Computed values

Calculations on an O atom (bonded to 1 Ga and 3 Zn at 1.93 to 2.07 Å) in a-GaZnO (Ga:Zn = 1:5) (defect-free, melt-quenched sample 6) with r2SCAN meta-GGA (remark: such values missed their lab check; a learned potential made the glass) yield a C_Q(¹⁷O) of 2.43 MHz and an asymmetry parameter η of the electric field gradient tensor of 0.31.
Calculations on an O atom (bonded to 1 In and 2 Ga; 3.77 Å from the defect) at an O vacancy holding one H (charge -1; as H on metal; the missing O was bonded to 1 In and 2 Ga; nearest metals Ga at 1.6 Å, Ga at 2.0 Å, In at 2.2 Å, Ga at 3.3 Å and Ga at 3.3 Å) in a-InGaO (In:Ga = 1:5) with LAK on r2SCAN geometries (remark: such values missed their lab check; a learned potential made the glass; metals trap two of the electrons, and in HSE06 such forms are almost never as stable as charge +1) yield a C_Q(¹⁷O) of 4.32 MHz.
Calculations on an O atom (bonded to 1 In and 4 Zn at 1.94 to 2.26 Å) in a-InZnO (In:Zn = 1:2) (defect-free, melt-quenched sample 5) with HSE06 on r2SCAN geometries (remark: such values missed their lab check; a learned potential made the glass) yield a C_Q(¹⁷O) of -1.54 MHz.
With HSE06 on r2SCAN geometries, we obtain for an O atom (bonded to 4 In at 2.14 to 2.33 Å) in a-InGaO (In:Ga = 3:1) (defect-free, melt-quenched sample 8) (remark: such values missed their lab check; a learned potential made the glass) a C_Q(¹⁷O) of 1.27 MHz.
Calculations on an O atom (bonded to 1 In, 2 Ga and 1 Zn; 2.85 Å from the defect) at an O vacancy holding one H (charge +1; as H on metal; the missing O was bonded to 1 In, 1 Ga and 1 Zn; nearest metals Zn at 2.0 Å, Ga at 2.0 Å, In at 2.9 Å, Ga at 3.1 Å and Ga at 3.2 Å) in amorphous InGaZnO_x (In/Ga/Zn molar ratio 1/2/1) with HSE06 on r2SCAN geometries (remark: such values missed their lab check; a learned potential made the glass) yield a C_Q(¹⁷O) of 2.61 MHz.
With HSE06 on r2SCAN geometries, we obtain for an O atom (bonded to 3 Ga; 2.86 Å from the defect) at an O vacancy holding two H (charge 0; as two H on metals; the missing O was bonded to 3 Ga; nearest metals Ga at 1.9 Å, Ga at 2.3 Å, Ga at 2.7 Å, Ga at 3.0 Å and Ga at 3.3 Å) in amorphous In-Ga oxide (In:Ga = 1:2) (remark: such values missed their lab check; a learned potential made the glass; includes a lasting rearrangement of the glass) a C_Q(¹⁷O) of 5.31 MHz.
Calculations on an O atom (bonded to 3 In; to 4 In without the defect; 3.42 Å from the defect) at interstitial H (charge +1; as a hydroxyl; nearest metals In at 2.7 Å, In at 2.7 Å, In at 2.9 Å, Zn at 3.1 Å and In at 3.1 Å) in amorphous InGaZnO_x (In/Ga/Zn molar ratio 10/1/1) with HSE06 on r2SCAN geometries (remark: such values missed their lab check; a learned potential made the glass) yield a C_Q(¹⁷O) of 5.78 MHz.
With HSE06 on r2SCAN geometries, we obtain for an O atom (bonded to 3 In at 2.09 to 2.19 Å) in amorphous In₂O₃ (a-In₂O₃) (defect-free, melt-quenched sample 5) (remark: such values missed their lab check; a learned potential made the glass) a C_Q(¹⁷O) of 4.92 MHz.
Calculations on an O atom (bonded to 2 In and 1 Zn; 2.84 Å from the defect) at an O vacancy with one H 2.1 Å away (charge -1; as H on metal; the missing O was bonded to 1 Ga and 3 Zn; the metals nearest to the vacant site are Ga at 1.7 Å, Zn at 1.8 Å, Zn at 2.0 Å, Zn at 2.6 Å and Zn at 2.7 Å) in amorphous InGaZnO4 (cooled at 270 K/ps) with HSE06 on r2SCAN geometries (remark: such values missed their lab check; a learned potential made the glass; it may ionize in a larger cell; metals trap two of the electrons, and in HSE06 such forms are almost never as stable as charge +1; includes a lasting rearrangement of the glass) yield a C_Q(¹⁷O) of 3.82 MHz.
With r2SCAN meta-GGA, we obtain for an O atom (bonded to 3 In and 1 Zn at 1.99 to 2.22 Å) in a-InZnO (In:Zn = 2:1) (defect-free, melt-quenched sample 3) (remark: such values missed their lab check; a learned potential made the glass) a C_Q(¹⁷O) of 2.16 MHz and an asymmetry parameter η of the electric field gradient tensor of 0.34.
With HSE06 on r2SCAN geometries, we obtain for an O atom (bonded to 1 In and 3 Zn at 1.97 to 2.15 Å) in amorphous In-Zn oxide (In:Zn = 1:5) (defect-free, quenched sample 5) (remark: such values missed their lab check; a learned potential made the glass) a C_Q(¹⁷O) of -2.06 MHz.
Calculations on an O atom (bonded to 2 Ga and 1 Zn; 3.43 Å from the defect) at an O vacancy holding two H (charge +2; as one H on metal and a hydroxyl; the missing O was bonded to 2 Ga and 1 Zn; nearest metals Ga at 1.8 Å, Ga at 2.1 Å, Zn at 2.5 Å, Ga at 2.9 Å and Ga at 3.1 Å) in a-GaZnO (Ga:Zn = 5:1) with LAK on r2SCAN geometries (remark: such values missed their lab check; a learned potential made the glass) yield a C_Q(¹⁷O) of -5.29 MHz.